Computed values

| compound | symmetry | functional | m$_{e}$* [m_0] |
|---|---|---|---|
| Cu3AsSeS3 | Cm | HSE06 + spin-orbit coupling | 0.38 |
| Gd$_{4}$Cr$_{4}$O$_{11}$ | P1, no. 1 | r2SCAN+U | 1.60 |
| Rb$_{2}$VS$_{3}$ | C2/m, no. 12 | r2SCAN+rVV10 | 3.30 |
| Ba3Si2As4 | C2/c | r2SCAN+rVV10 | 0.42 |
| dimanganese trisulfate (Mn$_{2}$(SO$_{4}$)$_{3}$) | C2/c, no. 15 | r2SCAN+U | 1.80 |
| Na$_{2}$MnN$_{2}$ | Ibam, no. 72 | r2SCAN | 1.60 |
| ScNpZrO6 | P42nm | r2SCAN | 4.80 |
| PN$_{4}$H$_{8}$Cl | Pbcn, no. 60 | r2SCAN+rVV10 | 0.49 |
| LiCu$_{5}$Br$_{6}$ | P3m1, no. 156 | r2SCAN+rVV10 | 0.33 |
| monoclinic KPb$_{2}$Br$_{5}$ | - | r2SCAN+rVV10 | 1.30 |
| C$_{22}$H$_{24}$N$_{4}$NiO$_{8}$ | P-1, no. 2 | r2SCAN+rVV10 | 12.00 |
| Ca$_{5}$MnO$_{6}$ | C2/m, no. 12 | r2SCAN+U | 0.75 |
| Cs$_{3}$VBr$_{7}$ | P4/mbm, no. 127 | r2SCAN+U+rVV10 | 1.40 |
| Mo$_{2}$Te$_{3}$Se | P3m1, no. 156 | r2SCAN+rVV10 | 0.85 |
| LiAcOI$_{2}$ | P4/nmm, no. 129 | r2SCAN+rVV10 | 0.60 |
| NiFeGaO$_{4}$ | Imma, no. 74 | r2SCAN+U | 6.70 |
| Na$_{2}$CdNiCl$_{6}$ | R3, no. 146 | r2SCAN+U | 6.10 |
| Li4MgN3H3 | Imm2 | r2SCAN | 0.46 |
| K3Pr2DyTe6 | C2/m | r2SCAN+rVV10 | 0.49 |
| InAlF6 | R-3 | r2SCAN | 0.62 |
| LiHgNpCl$_{6}$ | P312, no. 149 | r2SCAN+rVV10 | 0.85 |
| WMoS$_{4}$ | Amm2, no. 38 | r2SCAN+rVV10 | 0.69 |
| Ba$_{4}$As$_{2}$O | Cmce, no. 64 | r2SCAN+rVV10 | 0.36 |
| FrCoTiOF$_{5}$ | Imma, no. 74 | r2SCAN+U | 2.00 |